Calculated properties

| Formula | Case | Theory | Remark | Result |
|---|---|---|---|---|
| decomposition of surface-bound HCOOH to surface-bound HCOO and H on Mo(110) with 8.9 coadsorbed Cl atoms per nm² | surface cell area 1.12 nm² | harmonic transition-state theory on optB88-vdW//rev-vdW-DF2 | the same calculation in rev-vdW-DF2 missed its lab check on clean surfaces' barriers; the layer rearranges into a higher form than its reference, and a lower one may exist; any barrier to entering the layer is left out | log10 γ (reaction probability per gas-phase collision with the surface, no blocking by the layer, 300 °C) -5.8 |
| reaction Cu(acac)2* → Cu(CH3C(O)CHC(CH2)O)(acac)* + H* on Al-terminated θ-CuAl2(001) precovered with 2.7 CH3CH(CH2)CH3 per nm² | 1.83 nm² cell, acac: acetylacetonate | harmonic transition-state theory on rev-vdW-DF2 | this method missed its lab check on clean surfaces' barriers; the surface itself rearranges; the search may have missed a lower arrangement of the layer; may be too fast, as any rise to the separated fragments isn't counted | log10 γ (reaction probability per gas-phase collision with the surface, no blocking by the layer, 300 °C) 0.0 |
| reaction Ir(EtCp)(cod)* → Ir(cyclo[CCH2CH2CHCHCH2CH2CH])(EtCp)* + H* on Ir(111) precovered with 3.7 NH per nm² | 1.61 nm² cell, cod: 1,5-cyclooctadiene | harmonic transition-state theory on rev-vdW-DF2 | this method missed its lab check on clean surfaces' barriers; the search may have missed a lower arrangement of the layer; any barrier to entering the layer is left out; may be too fast, as any rise to the separated fragments isn't counted | log10 γ (reaction probability per gas-phase collision with the surface, no blocking by the layer, 300 °C) -0.3 |
| decomposition of surface-bound RuO3 to surface-bound RuO2 and O on Ru(0001) with 5.9 coadsorbed N atoms per nm² | surface cell area 1.02 nm² | harmonic transition-state theory on rev-vdW-DF2 | this method missed its lab check on clean surfaces' barriers; any barrier to entering the layer is left out | log10 γ (reaction probability per gas-phase collision with the surface, no blocking by the layer, 300 °C) 0.0 |
| the reaction Rh(acac)3* → Rh(CH3C(O)CHC(CH2)O)(acac)2* + H* on Rh(111) precovered with 2.5 CH3 per nm² | 1.57 nm² cell, acac: acetylacetonate | harmonic transition-state theory on optB88-vdW//rev-vdW-DF2 | the same calculation in rev-vdW-DF2 missed its lab check on clean surfaces' barriers; the search may have missed a lower arrangement of the layer; any barrier to entering the layer is left out; may be too fast, as any rise to the separated fragments isn't counted | log10 γ (reaction probability per gas-phase collision with the surface, no blocking by the layer, 300 °C) 0.0 |
| Si3H8* dissociation to SiH3SiHSiH3* + H* over Si-precovered, Si-terminated tetragonal MoSi2(112) (16.9 adatoms/nm²) | surface cell area 1.24 nm² | harmonic transition-state theory on optB88-vdW//rev-vdW-DF2 | the same calculation in rev-vdW-DF2 missed its lab check on clean surfaces' barriers; the layer has a lower arrangement that the search missed; the surface itself rearranges; counts from the reactant's rearranged layer | log10 of the reactive sticking coefficient at 300 °C -2.1 |
| formation of SiI3* and Me-amd* from SiI3N(C(CH3)(NCH3))(CH3)* on the Si-terminated (011) facet of RhSi in the MnP structure (indexed with b < a < c) | Me-amd: N,N'-dimethylacetamidinate | harmonic transition-state theory on rev-vdW-DF2 | this method missed its lab check on barriers; only an estimate, as no saddle converged; a reactant or product has no intact minimum; further bonds break past the saddle | log10 of the reactive sticking coefficient at 300 °C 0.0 |
| reaction SiH3Cl* → SiH3* + Cl* on Si-terminated C54-TiSi2(111) precovered with 10.3 Cl per nm² | surface cell area 1.36 nm² | harmonic transition-state theory on r2SCAN+rVV10//rev-vdW-DF2 | the same calculation in rev-vdW-DF2 missed its lab check on clean surfaces' barriers; the layer has a lower arrangement that the search missed; the barrier may be too high, as the path starts above the reactants' lowest state; the surface itself rearranges; counts from the reactant's rearranged layer; the top may be too high, as its layer is in a higher form than the reactant's; may include a further rebuilding of the surface | log10 γ (reaction probability per gas-phase collision with the surface, no blocking by the layer, 300 °C) -23.1 |
| AlH2(CH3)* dissociation into AlH2* and CH3* on the Al/Ir-terminated IrAl(110) surface | - | harmonic transition-state theory on RPBE//rev-vdW-DF2 | the barrier may be far too high, as the path may not begin at the reactant's lowest pose | log10 of the reactive sticking coefficient at 300 °C 0.0 |
| reaction Ni(iPr-amd)2* → Ni(CH3CH(CH2)NC(CH3)NCH(CH3)CH3)(iPr-amd)* + H* on Al/Ni-terminated NiAl(110) precovered with 2.4 CH3 per nm² | 1.64 nm² cell, iPr-amd: N,N'-diisopropylacetamidinate | harmonic transition-state theory on r2SCAN+rVV10//rev-vdW-DF2 | the same calculation in rev-vdW-DF2 missed its lab check on clean surfaces' barriers; any barrier to entering the layer is left out; may be too fast, as any rise to the separated fragments isn't counted | log10 γ (reaction probability per gas-phase collision with the surface, no blocking by the layer, 300 °C) -4.0 |
| reaction AlH3(N(CH3)3)* → AlH2(N(CH3)3)* + H* on Al-terminated RuAl(100) precovered with 22.3 Ru per nm² | surface cell area 1.07 nm² | harmonic transition-state theory on rev-vdW-DF2 | this method missed its lab check on clean surfaces' barriers; the layer is metastable; may be too fast, as any rise to the separated fragments isn't counted | log10 of the reactive sticking coefficient at 300 °C 0.0 |
| dissociation of adsorbed SiI3N(CH3)2 into SiI2N(CH3)2* and I* on Si-terminated TaSi2(10-12) | - | harmonic transition-state theory on RPBE//rev-vdW-DF2 | - | log10 of the reactive sticking coefficient at 300 °C -14.9 |
| reaction Ni(CO)4* → Ni(CO)3* + CO* on Ni/Si-terminated NiSi(111) precovered with 2.6 H per nm² | surface cell area 1.16 nm² | harmonic transition-state theory on optB88-vdW//rev-vdW-DF2 | the same calculation in rev-vdW-DF2 missed its lab check on clean surfaces' barriers; only an estimate, as no saddle converged; may be too fast, as any rise to the separated fragments isn't counted | log10 γ (reaction probability per gas-phase collision with the surface, no blocking by the layer, 300 °C) 0.0 |